Dy1 Rb1 S2 (No. 166) | r2SCAN+rVV10 | number of electrons in occupied 4p states per Rb atom: 6.0 | mean energy of the filled rubidium 4p states measured from the valence band edge: -10.15 eV | number of electrons in occupied 5d states per Dy atom: 1.8 | number of electrons in occupied 3p states per S atom: 4.9 | mean energy of the filled sulfur 3p states measured from the valence band edge: -1.44 eV
Br1 Cs2 I5 U1 (No. 8) | r2SCAN+U | number of electrons in occupied 5p states per Cs atom: 6.0 | mean energy of the filled cesium 5p states measured from the valence band edge: -7.57 eV | number of electrons in occupied 6d states per U atom: 2.4 | number of electrons in occupied 5f states per U atom: 2.8 | mean energy of the filled uranium 5f states measured from the valence band edge: -0.66 eV | number of electrons in occupied 5p states per I atom: 5.4